(100)-(2×1) Si0.5Ge0.5 with one H on each dimer atom, etch step H(g) → H (on its neighbour Si), with the surface's Ge-Si parted (the first reaction of H• near the Ge-Si back bond of (*Si)2(*SiH)GeH), at a site where one Si atom starts bonded to Si at 2.35, Ge at 2.38, Ge at 2.40, Ge at 2.41 Å, 1.22 nm² cell by r2SCAN+rVV10 (remark: one random arrangement of the alloy) → Si-H distance of the newly formed bond in the product 1.51 Å
H-terminated Si(110) (one H per surface Si atom), etch step (*Si)(*SiH)2SiH + H2(g) → (*Si)(*SiH)SiH2 + *SiH2 (H2 breaking the Si-Si chain bond), cell area 1.25 nm² by r2SCAN+rVV10 → length of the new Si-H bond in the product (shorter of two) 1.48 Å, length of the new Si-H bond in the product (longer of two) 1.48 Å
α-cristobalite SiO2(101) with 4.9 F per nm², etch step (*O)2SiF2 + H(g) → (*O)SiHF2 + *O• (H• breaking the Si-O back bond, from the Si side; once the site has reacted with 1 HF), 1.63 nm² cell by r2SCAN+rVV10 (remark: other bonds change too) → Si-H distance of the newly formed bond in the product 1.46 Å